First-principles data

When the Si vacancy in Rh2Si in #62 is calculated with r²SCAN (remark: this method missed its lab check on diffusion in compounds), the activation energy for migration along [100] is 2.63 eV and the total activation enthalpy of diffusion along [100], ΔH_f + ΔH_m, at stoichiometry and 300 °C is 4.06 eV.
When Pd2CaP2 in #139 (monocrystalline with (100) top facet, current flow in the plane of that facet and normal to [010], zero surface specularity) is calculated with r2SCAN + a Boltzmann size-effect model (remark: not checked against measurements; its bulk resistivity comes from a calculation that missed its lab check), the 295 K resistivity of a square nanowire, 5 nm × 5 nm cross-section is 25.3 micro-ohm cm, the 295 K resistivity of a square nanowire, 10 nm × 10 nm cross-section is 18.2 micro-ohm cm and the 295 K resistivity of a square nanowire, 20 nm × 20 nm cross-section is 14.7 micro-ohm cm.
When amorphous Si3N4 with one added In atom (charge q = +1, average of all cells) is calculated with r²SCAN (remark: not checked against measurements; a learned potential made the glass; the guest binds to a flaw of the glass in some cells; charge or spin leaves the guest in some cells; a lower path may be missing), the effective migration barrier over 10 Å, measured from the lowest site is 5.40 eV.
When wurtzite-structure GaN containing 16.7 at.% magnesium and 16.7 at.% hafnium relative to total cations (zero stress, one Ga32Mg8Hf8N48 special quasirandom structure (SQS), single-domain) is calculated with GGA-PBEsol (remark: the same calculation in r2SCAN+rVV10 missed its lab check), the piezoelectric coefficient d33 is 10.4 pm/V, the piezoelectric coefficient d31 is -4.1 pm/V, the piezoelectric coefficient d15 is -3.7 pm/V and the d33,f piezo coefficient of a clamped thin film (c-axis direction) is 6.71 pm/V.
We ran harmonic transition-state theory on optB88-vdW//rev-vdW-DF2 on the elementary step Ta(NH2)Br3* → Ta(HBr)(NH)Br2* on the N termination of ε-TaN(10-11) (remark: the same calculation in rev-vdW-DF2 missed its lab check on barriers; only an estimate, as no saddle converged) and found that its decadic logarithm of the forward rate coefficient in s⁻¹ at 200 °C is -4.7, its decadic logarithm of the forward rate coefficient in s⁻¹ at 300 °C is -1.5, its decadic logarithm of the forward rate coefficient in s⁻¹ at 400 °C is 0.8 and its log10 of the reverse rate coefficient in s⁻¹ at 300 °C is 7.7.
We ran r2SCAN+rVV10 on the reaction [C2H3O2]* + WCl5 → Cl* + [C2H3O2]WCl4* at a full inhibitor layer of acetic acid (bound by AcOH + OH* → C2H3O2* + H2O; 5.4 per nm²) on amorphous Al2O3 with 7.2 OH/nm² (1.11 nm² periodic slab model) (remark: not checked against measurements; one patch of a glass that a learned potential made; other bonds change too; the reference layer relaxed to a lower form; the slab has a lower form) and found that its reaction energy with the products still adsorbed, referenced to the separated reactants is -0.43 eV.
When the gas-phase reaction W(NtBu)2(NEtMe)2 → W(NtBu)2(NEtMe) + NEtMe is calculated with a collision-limit estimate on ωB97M(2)//PBE0-D3(BJ) (remark: not checked against measurements), the log10 of an upper bound on the high-pressure rate constant in s⁻¹ at 200 °C is -19.0, the log10 of an upper bound on the high-pressure rate constant in s⁻¹ at 300 °C is -12.0 and the log10 of an upper bound on the high-pressure rate constant in s⁻¹ at 400 °C is -7.1.
We ran rev-vdW-DF2 on Ru on Mo's site beside a vacancy of S in free-standing monolayer 2H-MoS2 (remark: such values missed their lab check) and found that its transition level ε(1+/0) measured from the VBM is 0.22 eV, its transition level ε(1+/0) measured down from the CBM is 1.50 eV, its vacuum-referenced (+1/0) charge transition level is -5.94 eV, its transition level ε(0/1−) measured from the VBM is 1.62 eV, its transition level ε(0/1−) measured down from the CBM is 0.11 eV and its vacuum-referenced (0/-1) charge transition level is -4.54 eV.
We ran transition-state theory on PBEsol with r2SCAN+rVV10's prefactor on a single Ru adatom on Ir(100) (remark: the same calculation in r2SCAN+rVV10 missed its lab check on barriers) and found that its adatom hop rate per path along the easy diffusion direction at 25 °C is 6.2e-08 s⁻¹, its adatom hop rate per path along the easy diffusion direction at 100 °C is 0.00056 s⁻¹, its adatom hop rate per path along the easy diffusion direction at 250 °C is 18 s⁻¹ and its adatom hop rate per path along the easy diffusion direction at 400 °C is 5700 s⁻¹.
When In_{i} migration in cuprite (Cu2O) (path: the lowest for long-range travel, charge +1) is calculated with HSE (remark: a rival form or path lies close; not checked against measurements), the volume of migration, defined as +∂E_m/∂p is -9.9 Å³, the rate of change of the diffusion barrier with equibiaxial tensile strain in the (001) plane, lowest value over orientations is -29 meV/%, the strain derivative of the migration barrier for biaxial strain in the (001) plane (tensile positive), maximum over orientations is 48 meV/%, the smallest signed change in migration barrier per unit tensile strain over all orientations, uniaxial stress along [110] is -50 meV/% and the maximum strain derivative of the migration barrier over orientations, uniaxial stress along [110] (tensile strain positive) is 30 meV/%.
We ran rev-vdW-DF2 on the reaction cyclo[CH2CH2CH2CH2CHCH]* → cyclo[CH2CH2CH2CHCHCH]* + H* on Si-terminated TiSi(210) (axes b < c < a) and found that its transition-state C–H bond length for the bond being broken is 1.55 angstrom, its transition-state imaginary-mode wavenumber with immobile slab atoms, sign dropped is 866 cm⁻¹, its net Bader charge on the adsorbate in the activated complex is -0.82 e and its zero-point energy correction to the forward activation energy is -0.17 eV.
When solid Hf(C12H20N)(C7H7) (C12H20N has SMILES CC(C)(C)c1ccc(C(C)(C)C)[n-]1, C7H7 has SMILES C1=CC=C[CH-]C=C1) (molecular crystal, sp. gr. P21/c, Z(primitive) = 4, assumed isotypic with the Zr analogue) is calculated with rev-vdW-DF2, the mass density is 1.746 g/cm3 and the cell edge length parallel to the unique axis is 29.567 angstrom.